{"formula": "Nb₄Ru₅Ir", "sg": "#2", "xc": "optB86b-vdW", "remark": "doubtful: it includes the strain energy of another functional's geometry", "ΔE_f [eV per atom]": -0.2}
{"formula": "Sc₂Co₃Ge", "sg": "#194", "xc": "DFT-r2SCAN", "ΔE_f [eV per atom]": -0.4}
{"formula": "La₃NPBi", "sg": "#11", "xc": "DFT-HSE06", "remark": "doubtful: it includes the strain energy of another functional's geometry", "ΔE_f [eV per atom]": -1.5}
{"formula": "Y₃ScO₆", "sg": "#148", "xc": "OFR2", "remark": "doubtful: it includes the strain energy of another functional's geometry", "ΔE_f [eV per atom]": -3.7}
{"formula": "Ag₂Nb₂Se₅S", "sg": "#38", "xc": "DFT-r2SCAN", "ΔE_f [eV per atom]": -0.7}
{"formula": "LuCuAs₂", "sg": "#129", "xc": "MACE-MPA-0 (machine-learned potential)", "ΔE_f [eV per atom]": -0.8}
{"formula": "VTaO4", "sg": "P21/c", "xc": "OFR2", "remark": "doubtful: it includes the strain energy of another functional's geometry", "ΔE_f [eV per atom]": -2.7}
{"formula": "Ti₅Pd", "sg": "#65", "xc": "SG4", "remark": "doubtful: it includes the strain energy of another functional's geometry", "ΔE_f [eV per atom]": -0.2}
{"formula": "CdHg₃S₂Te₂", "sg": "#160", "xc": "DFT (LDA)", "remark": "doubtful: it includes the strain energy of another functional's geometry", "ΔE_f [eV per atom]": -0.2}
{"formula": "RaCaScSbO₆", "sg": "#216", "xc": "revTPSS", "ΔE_f [eV per atom]": -2.7}
{"formula": "Ti₄AlN₃", "sg": "#194", "xc": "GAM", "remark": "doubtful: it includes the strain energy of another functional's geometry", "ΔE_f [eV per atom]": -0.9}
{"formula": "Mn₄Co₈ZnIn₃", "sg": "#221", "xc": "DFT-PBEsol", "ΔE_f [eV per atom]": 0.1}
{"formula": "MgAg₂TeSe₄", "sg": "#74", "xc": "PET-OMat-S (machine-learned potential)", "ΔE_f [eV per atom]": -0.3}
{"formula": "Cs₂PtF₄Cl₂", "sg": "#139", "xc": "DFT (LDA)", "remark": "doubtful: it includes the strain energy of another functional's geometry", "ΔE_f [eV per atom]": -2.0}
{"formula": "LaAuAgGe₂", "sg": "#119", "xc": "PET-OMAD-S (machine-learned potential)", "ΔE_f [eV per atom]": -0.6}
{"formula": "Mg₄RuRhIrAu", "sg": "#10", "xc": "mBEEF", "remark": "doubtful: it includes the strain energy of another functional's geometry", "ΔE_f [eV per atom]": -0.4}
{"formula": "Ni₂GeSi", "sg": "#26", "xc": "DFT-PBEsol", "ΔE_f [eV per atom]": -0.5}
{"formula": "TaNb₃B₄", "sg": "#221", "xc": "DFT-PBEsol", "ΔE_f [eV per atom]": -0.6}
{"formula": "Pt₆Zn₈Al", "sg": "#148", "xc": "optPBE-vdW", "remark": "doubtful: it includes the strain energy of another functional's geometry", "ΔE_f [eV per atom]": -0.5}
{"formula": "YSc₄Pd₅", "sg": "#123", "xc": "DFT-r2SCAN", "ΔE_f [eV per atom]": -0.9}
{"formula": "Ti₂Si", "sg": "#189", "xc": "revTPSS", "remark": "doubtful: it includes the strain energy of another functional's geometry", "ΔE_f [eV per atom]": -0.8}
{"formula": "CaPS₃", "sg": "#148", "case": "2D sheet, 1 monolayer", "xc": "r2SCAN+D3(BJ)", "ΔE_f [eV per atom]": -1.2}
{"formula": "ScHfZr₂", "sg": "#62", "xc": "DFT-HSE06", "remark": "doubtful: it includes the strain energy of another functional's geometry", "ΔE_f [eV per atom]": 0.0}
{"formula": "Mn8CN", "sg": "Fm-3m", "xc": "DFT-PBEsol", "remark": "doubtful", "ΔE_f [eV per atom]": -0.2}
{"formula": "In3Se4", "sg": "R-3m", "xc": "r2SCAN+rVV10+SOC", "ΔE_f [eV per atom]": -0.7}
{"formula": "Ag₂HfS₂Te", "sg": "#12", "xc": "DFT-PBEsol", "ΔE_f [eV per atom]": -0.7}
{"formula": "potassium hexachloroniobate(IV) (K₂NbCl₆)", "sg": "#164", "xc": "MACE-MPA-0 (machine-learned potential)", "ΔE_f [eV per atom]": -1.7, "experiment": "K2NbCl6 (Fm-3m): formation enthalpy -1594 kJ/mol"}
{"formula": "SrTaNO₂", "sg": "#108", "xc": "TPSS", "ΔE_f [eV per atom]": -2.4}
{"formula": "Fe₃Co₂Ni₅", "sg": "#10", "xc": "DFT-r2SCAN", "remark": "doubtful: it includes the strain energy of another functional's geometry", "ΔE_f [eV per atom]": -0.1}
{"formula": "Ba2Mg6SiGe2", "sg": "Amm2", "xc": "DFT-PBEsol", "ΔE_f [eV per atom]": -0.3}
{"formula": "Fe₂PtPdNi₂", "sg": "#123", "xc": "DFT-PBEsol", "ΔE_f [eV per atom]": 0.0}
{"formula": "SrAg2Te2", "sg": "I4/mmm", "xc": "PET-OMAD-S (machine-learned potential)", "ΔE_f [eV per atom]": -0.7}